First-principles data

SrMg2Au4Al in R-3m
functional: MACE-MPA-0 (machine-learned potential)
remark: without LO-TO splitting
highest zone-center phonon: 235 cm⁻¹